Simulation summary

1. LiAgB₂S₄ (I-4): r2SCANh calculated band gap 2.96 eV
2. SrMgS2O8 (R-3), +3% biaxial strain in the (0001) plane: HSE06 calculated band gap 7.82 eV
3. MgLa₂TiO₆ (C2/m), +2.4% uniaxial strain along [001], other dimensions held: HSE06 calculated band gap 4.84 eV
4. MgZn3Se4 (R3m): PBEsol calculated band gap 1.38 eV
5. Nb₂MoCo (P4/mmm), +1.2% uniaxial strain along [001]: TASK calculated band gap 0.00 eV
6. YGe3 (Pm-3m): HSE06 calculated band gap 0.00 eV
7. InGa₄PAs₄ (R3m): HSE06 calculated band gap 0.91 eV
8. RbH₂I (Pmmn), on the lattice of CsH2I: HISS calculated band gap 5.61 eV
9. CuIn₃P₂Se₂ (P-4m2): B3LYP calculated band gap 1.10 eV
10. YRh₂Sn (I4/mmm): MGGAC calculated band gap 0.00 eV
11. Mg₃CaO₄ (Pmmm): SCAN0 calculated band gap 6.96 eV
12. Hg4Al (Immm): HSE06 calculated band gap 0.00 eV
13. Fe₄Ga₃ (I4/mmm): LDA calculated band gap 0.00 eV
14. magnesium oxide (R-3m): LAK calculated band gap 5.21 eV [lab value: MgO (phase not stated): band gap 7.8 eV (bulk value, approximate)]
15. MgCN2 (C2/m): revPBE0 calculated band gap 5.86 eV
16. LiMgBi (R-3m): HSE06 calculated band gap 1.32 eV [lab value: LiMgBi (antifluorite type, F-43m): band gap 0.4 eV]
17. CuRh₃Al₄ (Pmmm): PBEsol calculated band gap 0.00 eV
18. Tl₂PbI₄ (C2/m): HSE06 calculated band gap 2.67 eV
19. La₂PtO₂ (I4/mmm): HSE06 calculated band gap 1.47 eV
20. TaZrC (P3m1): PBEsol calculated band gap 0.00 eV
21. Ti₅Zr (P-62m): r2SCAN+rVV10 calculated band gap 0.00 eV
22. Y₃Lu₃WO₁₂ (R3): BEEF-vdW calculated band gap 2.97 eV
23. Y₂LaSi₆ (P6/mmm), on the lattice of Ca2LaSi6: PBEsol calculated band gap 0.00 eV
24. MoSTe (R3m), +1% biaxial strain in the (0001) plane: B1WC calculated band gap 1.12 eV
25. alpha-V2O5 (Pmmn): PBEsol0 calculated band gap 4.13 eV [lab value: band gap 2.1 eV]
26. hexagonal molybdenum disilicide: HSE06 calculated band gap 0.55 eV
27. TiZn₂Al (P4/mmm): HSE06 calculated band gap 0.00 eV
28. SnZnTe₂ (R3m), at 1 GPa: WC (remark: doubtful: the gap is so narrow that the bands may be crossed or inverted) calculated band gap 0.12 eV
29. hafnium oxide (P4₂/nmc), +5.4% shear strain between [001] and [110]: HSE06 calculated band gap 6.43 eV [lab value: unstrained HfO2 (phase not stated): band gap 5.5 eV (bulk)]
30. Ba₆BiSb₂Br₃ (C2/m): HSE06 calculated band gap 1.49 eV
31. GeSi₂ (P-3m1), at 0.5 GPa: B3PW91 calculated band gap 1.59 eV
32. Be₂SnPbP₄ (I-4): SCAN0 calculated band gap 1.49 eV